DFT results

With PBEsol, we obtain for the (1 0 1) facet of tetragonal germanium oxide (film 4.8 angstroms in thickness) an ionization potential of 8.25 eV.